- reaction Rh(cod)(Cp)* → Rh(Cp)* + cod* on Rh(111) precovered with 5.7 NH per nm², 1.57 nm² cell, cod: 1,5-cyclooctadiene: RPBE//rev-vdW-DF2 (remark: DFT didn't follow the whole path; it binds differently on the clean surface; the clean surface's value is doubtful) ΔEa,app (covered − clean), with gas-phase reference states 0.88 eV
- Ru(EtCp)2 adsorbed on Ru(0001) precovered with 10.1 H per nm², 1.59 nm² cell: r2SCAN+rVV10//rev-vdW-DF2 (remark: the same calculation in rev-vdW-DF2 missed its lab check on clean surfaces; the search may have missed a lower arrangement of the layer) adsorption energy E_ads (negative = bound) -1.61 eV, adsorption energy difference from the bare surface (positive if weaker) 0.22 eV
- the gas-phase dissociation NiCl2(py)⁻ → NiCl(py)⁻ + Cl, py: pyridine: ωB97M-V//ωB97X-D3(BJ) (remark: not checked against measurements; spin-contaminated) energy change on dissociation at 0 K 4.31 eV
- gas-phase reaction TaF4(NiPr2) → TaF4 + NiPr2: CCSD(T)//PBE0-D3(BJ) (remark: not checked against measurements) BDE_298 369.6 kJ mol⁻¹
- freestanding (111)-oriented Hf₀.₅Zr₀.₅O₂ thin film 8 cation layers thick, cut from the ferroelectric orthorhombic Pca2_1 phase, 4 H₂O adsorbed for every 45 Å² of each face, alternately stacked Hf and Zr planes, polar direction parallel to c: one-shot HSE06 on r2SCAN+rVV10 orbitals and geometries (remark: this method missed its lab check; some molecules are loosely bound and turn easily; sensitive to the arrangement of H; the k-mesh can miss a band edge) bulk-referenced ionization potential of the positively polarized surface 5.29 eV, ionization energy from the bulk VBM at the negative polar surface 9.63 eV
- amorphous In-Ga-Zn oxide (In:Ga:Zn = 2:2:1), O atom (bonded to 4 In; 3.74 Å from the defect) at interstitial H (charge +1; as a hydroxyl; nearest metals Zn at 2.5 Å, Zn at 2.6 Å, Ga at 2.7 Å, In at 2.7 Å and In at 2.9 Å): r2SCAN meta-GGA (remark: such values missed their lab check; a learned potential made the glass) ¹⁷O quadrupolar coupling constant C_Q -2.06 MHz, EFG asymmetry parameter η 0.84
- clean α-Al₂O₃(0001) surface, N atom (bonded to 2 C and Zr, and to Al of the surface; one of 3 alike) of intact adsorbed Zr(NEtMe)4, areal coverage of 0.73 per square nanometer: PBEsol ΔSCF on r2SCAN+rVV10 geometries (remark: its lab check passed, but had no case like this) EB(N 1s) (adsorbate-free surface E_vac = 0, calibrated to one experimental line) 403.63 eV
- O-site N dopant in amorphous InGaZnO (In/Ga/Zn = 1/1/2), parent site O, CN = 4: Zn 1.97 Å, In 2.12 Å, In 2.17 Å, In 2.30 Å, Fermi level: CBM, references: ½N₂, ½O₂: HSE06 hybrid DFT (remark: a learned potential made the glass; not checked against measurements, and a related check on crystals missed; a single hole may be bound too weakly; one site in one model) formation energy of the defect in the 0 charge state 4.79 eV